First-principles data

SevenNet-0 (machine-learned potential) predicts that Ge₄As₃P (space group I4mm) has an ω_max(Γ) of the simulation cell of 308.2 cm⁻¹ and an enthalpy of mixing ΔH_mix from the I4mm end members GeP and GeAs of 0.917 meV per atom. SevenNet-0+D3(BJ) (machine-learned potential) gives Sb₄O₂S₂TeSe (space group Cm) an ω_max(Γ) of the simulation cell of 552.6 cm⁻¹ and an enthalpy of mixing ΔH_mix from the C2/m end members Sb₂OSSe and Sb₂OSTe of 1.819 meV per atom.